Simulation summary

According to transition-state theory on rev-vdW-DF2//r2SCAN+rVV10, 1,3-diisopropylimidazol-2-ylidene adsorbed on methylated amorphous SiO2 (a model of SiOCH), with 2.8 Si-CH3 and 1.4 OH per nm² (1.45 nm² cell) (remark: not checked against measurements; one patch of a glass that a learned potential made; the slab may have a lower form) has an Arrhenius activation energy of molecular desorption at 250 °C of 0.72 eV, a decadic logarithm of the molecular desorption rate constant in s⁻¹ at 150 °C of 10.0, a decadic logarithm of the molecular desorption rate constant in s⁻¹ at 250 °C of 11.7 and a decadic logarithm of the molecular desorption rate constant in s⁻¹ at 350 °C of 12.8.

At the transition-state theory on optB88-vdW//r2SCAN+rVV10 level, tricarbonyl(trimethylenemethane)ruthenium adsorbed on a full inhibitor layer of trimethylamine (bound by NMe3 → C3H8N* + ½ H2; 3.2 per nm²), less one molecule per cell, on bare Ru(0001) (1.57 nm² cell) (remark: not checked against measurements; it binds more strongly between the inhibitors; with estimated vibrations) shows an Arrhenius activation energy of molecular desorption at 250 °C of 0.78 eV, a decadic logarithm of the molecular desorption rate constant in s⁻¹ at 150 °C of 8.2, a decadic logarithm of the molecular desorption rate constant in s⁻¹ at 250 °C of 10.0 and a decadic logarithm of the molecular desorption rate constant in s⁻¹ at 350 °C of 11.2.